formula  symmetry  system  method  remark  result
CaGeSi  R3m, rhombohedral  (11-20) slab, 5.9 Å film  DFT (r2SCAN)  -  average DOS within approximately ±0.2 eV of the Fermi level 0.743 states/eV per atom
In3GaSe4  P3m1  -  PBE+D3(BJ)  -  theoretical largest gap near E_F 0.322 eV; theoretical occupied-unoccupied gap 0.322 eV
Si3C  P-4m2  neutral Si vacancy (next to 2 C), 32-atom cell  GFN1-xTB (tight binding)  -  average DOS within approximately ±0.4 eV of the Fermi level 0.252 states/eV per atom
zirconium tantalum carbide ZrTa2C3  Immm, orthorhombic  (001) slab, 4.8 Å film  DFT-PBE  -  mean nearest-neighbour (NN) spacing 2.218 Å; slab thickness between the outermost nuclei 3.341 Å; shortest interatomic distance 2.153 Å
MgZnGa4O8  F-43m  -  TASK  doubtful  hole effective mass (harmonic mean over directions) 2.418 m_0
cadmium zinc indium oxide CdZn2In2O6  R3m, rhombohedral  Mg at the Zn position (site 1 of 2), 1 in 8  DFT (r2SCAN)  -  substitution energy -2.62 eV
L12 PdAu3  Pm-3m  (111) surface, 7.0 Å film  DFT-PBEsol  doubtful  average DOS within approximately ±0.2 eV of the Fermi level 0.262 states/eV per atom
In5AlP6  Pmm2  -  DFT-PBEsol  doubtful  ε_∞ (isotropic average) 10.96; isotropically averaged refractive index n(λ → ∞) 3.310